Calculated properties

[r2SCAN with spin–orbit coupling] stannite Cu₂HgGeS₄ [I4̄2m, No. 121], mobile electrons (remark: The undoped crystal's own electrons and holes change the coefficient by 10 μV/K or more up to 10¹⁸ per cm³ at 600 K and up to 10¹⁹ at 900 K, and the second set's often at heavier doping and lower temperature too. Those values hang on the gap, and on giving electrons and holes the same relaxation time. r2SCAN usually makes a gap too narrow. HSE06 gives these bands a gap of 1.09 eV): Seebeck coefficient at 300 K and a carrier concentration of 1e+18 cm⁻³ = -197 uV/K, Seebeck coefficient at 300 K and a carrier concentration of 1e+19 cm⁻³ = -72 uV/K, Seebeck coefficient at 300 K and a carrier concentration of 1e+20 cm⁻³ = -32 uV/K
[r2SCAN+U] rhombohedral CoSiF₆ [R3̄, No. 148], calculated at 600 K: lattice component of thermal conductivity (κ_l) = 3.0 W/(m K), lattice contribution to thermal conductivity in the isotopically pure limit = 3.0 W/(m K), lattice contribution to the thermal conductivity with 100 nm grains = 2.6 W/(m K), lattice thermal diffusivity = 0.86 mm²/s, volumetric specific heat at constant volume = 3.42 MJ/(m³ K), anharmonic phonon linewidth as a percentage of phonon frequency (weighted by heat capacity) = 4.8